Simulation summary

1. KNi2Se2(100) in I4/mmm, 3.9 Å thick film: r²SCAN (remark: doubtful: it includes the strain energy of another functional's geometry) surface energy 0.4 J/m2
2. CuPt-ordered InP0.5As0.5(11-20) in R3m, 4.2 Å thick film: PBE (remark: doubtful: it includes the strain energy of another functional's geometry) surface energy 0.4 J/m2
3. ScAlAs2 in R-3m: MACE-MPA-0 (machine-learned potential) formation energy -0.7 eV per atom
4. scheelite-type BaWO4 in I41/a, (001) surface, 6.5 Å film: HSE06@PBE calculated E_gap 6.4 eV